Simulation summary

Crystal	Space group	Theory	Electronic DOS at the Fermi energy [per eV per atom]
Zr2IrZn	P21/m	r²SCAN	0.44
Eu5Si3	I4/mcm	r²SCAN	0.91
Zr2Fe21B6	Fm-3m	r²SCAN	0.52
Ta6W5Ga	#71	r²SCAN	0.61
NiPdCu2	P4/mmm	r²SCAN	0.63
ScAg8Zn2	#12	r²SCAN	0.29
AuTe2Se	#12	r2SCAN+rVV10	0.50
Mn6RuIr	P4/m	r²SCAN	0.60
HfAg2Zn3	P4/mmm	r²SCAN	0.37
Ti2NbMo	#12	r²SCAN	1.26
NiRhIr	I4mm	r²SCAN	1.21
Ba2Pt4ZnSb3	#115	r²SCAN	0.44